Calculated properties

Within r²SCAN, YC (C2/m, monoclinic) is found to have a shear modulus G of 40 GPa and an elastic modulus (E) of 100 GPa.

the (0 0 1) β-Mo2N surface (slab: large) was studied in RPBE, where its DFT-RPBE adsorption energy E_ads of H equals -0.27 eV, its *OH adsorption energy ΔE from RPBE equals -0.67 eV and its E_ads(H) − E_ads(OH) (RPBE) equals 0.40 eV.

Ba3OTe2 (Pnma, orthorhombic) was studied in derived from HSE06, and from the study of self-trapping (r²SCAN+rVV10, with the carrier's self-interaction removed), with any spin-orbit correction, where its calculated bandgap with any SOC correction, minus the depth of the hole polaron level equals 1.82 eV.

K2NiN4O12 (Cc, monoclinic) was studied in HSE06, where its calculated band gap equals 4.9 eV.